- InGaZnO4 (P2/m), Fe on Ga's site, Ga and Zn ordered in rows, charge 0, spin 5/2, about Cs symmetry, nucleus: Fe with 5 O at 1.89 to 2.17 Å, part of the defect and with the most spin: HSE (remark: transition-metal guests' couplings missed their lab check; the orbital term is left out, and may be large) principal component of the ⁵⁷Fe hyperfine tensor (smallest in absolute value) -19.5 MHz, ⁵⁷Fe hyperfine principal value of intermediate magnitude -19.7 MHz, principal ⁵⁷Fe hyperfine coupling constant of largest magnitude -19.9 MHz, core-polarization contribution to the ⁵⁷Fe isotropic hyperfine coupling constant -29.1 MHz